First-principles data

Within harmonic transition-state theory on RPBE//rev-vdW-DF2, CoI* dissociation to Co* + I* at the Al/Co-terminated CoAl(110) surface (remark: may include the slab's own magnetism; the program warned about an electronic state; no saddle, as the path falls straight to the products) is found to have a log₁₀(k_−1/s⁻¹), reverse step, per site with θ = 1 for each reacting adsorbate, T = 300 °C of 9.3.
Within r²SCAN+rVV10, ZrO$_{2}$ (polar orthorhombic, No. 29) doped with Gd and Ta on 12.5% and 12.5% of the cation sites respectively (stress-free, one quasi-random Zr24Gd4Ta4O64 cell, lowest unconstrained path found for polarization reversal in 32 formula units) (remark: the saddle is unconfirmed; 4f levels left out) is found to have an average volume per cation in the transition-state structure of 34.68 Å³ and a calculated band-gap energy (at the transition state) of 4.23 eV.
Within ωB97M-V/SMD//B3LYP-D4 with no outer waters, [Pb(NH$_{3}$)(OH)(H$_{2}$O)$_{2}$]+ in aqueous media (distorted seesaw, singlet) is found to have an IAO net charge q(Pb) of 1.24 e, an intrinsic atomic orbital charge on the ammonia ligand of 0.22 e, an average IAO charge per water ligand of 0.10 e, an IAO charge on the hydroxide ligand of -0.66 e and an IAO charge on the most positive H of 0.423 e.
Within transition-state theory with Eckart tunneling on ωB97M-V//ωB97X-D3(BJ), the gas-phase reaction TiCl4 + Si(CH3)(OSiH3)3 → Ti(CH3)Cl3 + SiCl(OSiH3)3 (second reactant: a molecular model of a methyl; surface modeled: a low-k organosilicate) (remark: not checked against measurements; another of the model's groups binds in the highest saddle, which may lie too low) is found to have a log10 of the reaction efficiency k/k$_{coll}$ at 100 °C in the high-pressure limit of -30.1, a log10 of the reaction efficiency k/k$_{coll}$ at 200 °C in the high-pressure limit of -25.2, a log10 of the reaction efficiency k/k$_{coll}$ at 300 °C in the high-pressure limit of -22.0 and a log10 of the reaction efficiency k/k$_{coll}$ at 400 °C in the high-pressure limit of -19.7.
An F atom (bonded to 3 Ru of the surface) of adsorbed atomic F on bare Ru(0001) surface (coverage 0.99 per nm²) was studied in r²SCAN on r²SCAN+rVV10 geometries, where its ground-state Bader charge of F equals -0.66 e, its Bader charge on F in the core-hole state, including the charge of the hole equals -0.05 e and its Bader electrons gained by the adsorbate upon core-hole creation (overestimates the charge transfer) equals 0.40.
An In atom (with a share of the trapped electrons; neighbours O at 2.11, 2.16 and 2.21 Å; nearest metal Ga at 2.68 Å; 3.5 Å from the defect) at interstitial H (charge -1; as a hydroxyl; nearest metals Ga at 2.4 Å, In at 2.6 Å, Ga at 2.6 Å, In at 3.0 Å and Zn at 3.1 Å) in amorphous In-Ga-Zn oxide (In:Ga:Zn = 2:3:1) was studied in r2SCAN (remark: a learned potential made the glass; metals trap two of the electrons, and in HSE06 such forms are almost never as stable as charge +1), where its change in atomic-sphere s occupancy Δn$_{s}$ (same atom, with the defect minus without) equals 0.20.
Within r2SCAN, an O atom (bonded to 3 Ga at 1.83 to 1.99 Å) (the lower in coupling of 2 such) in Ga$_{2}$O$_{3}$ in the amorphous state (defect-free, quenched sample 4) (remark: such values missed their lab check; a learned potential made the glass) is found to have a ¹⁷O C_Q of 4.88 MHz and a quadrupole asymmetry parameter η of 0.38.
Within B2GP-PLYP-D3(BJ)//ωB97X-D3(BJ), the unimolecular decomposition of CFClBr$_{2}$(g) to CClBr$_{2}$(g) and F(g) (remark: not checked against measurements) is found to have a bond dissociation energy at 0 K of 4.34 eV.
Within B2GP-PLYP-D3(BJ)//ωB97X-D3(BJ), the H-loss channel forming TaF⁻ in DEA to gaseous TaHF (remark: not checked against measurements; a ground state's spin is unsure) is found to have a 0 K thermochemical limit for the reaction of 2.20 eV.
wurtzite-type Al$_{0.83}$Sc$_{0.17}$N with lutetium substituted on 16.7% of the cation sites (stress-free, one quasi-random Al32Sc8Lu8N48 cell) was studied in r²SCAN+rVV10, where its volume/cation equals 23.65 Å³, its c/a ratio equals 1.537 and its mean wurtzite u value equals 0.3936.
the reaction ZrCl4* → ZrCl3* + Cl* on Si-terminated ZrSi2(021) (axes c < a < b) was studied in optB88-vdW//rev-vdW-DF2 (remark: this method puts whole depositions too far uphill), where its reaction energy for separately adsorbed reactants and products equals -0.62 eV.
Within RPBE ΔSCF on r²SCAN+rVV10 geometries, an S atom (in CH3O3S, which has no bond to the surface; bonded to 3 O and C; accepting an H bond from O) of reacted MeSO3H (split into CH3O3S (with no bond to the surface) and H (on O)) on TiN(111) slab capped by a complete O plane in place of the next N plane, with one O–H bond per three capping O atoms (coverage 1.08 per nm²) (remark: its lab check passed, but had no case like this; an idealized termination; other products may be lower; the hole is probably overscreened in this small cell) is found to have a S 2p3/2 binding energy (referenced to the Fermi level, calibrated to one measured line) of 168.30 eV.